First-principles data

monoclinic Cu2Hf2O5 (space group P2_1/c)
functional: DFT (r2SCAN)
mass density: 7.84 g/cm^3
formation energy ΔEcp relative to the most competing phases: 64 meV/atom
atomisation energy per atom: 6.50 eV atom⁻¹

triclinic YCrNbO7 (space group P-1), NSP calculation
functional: r2SCAN+rVV10
mass density: 4.45 g/cm^3
atomisation energy per atom: 6.25 eV atom⁻¹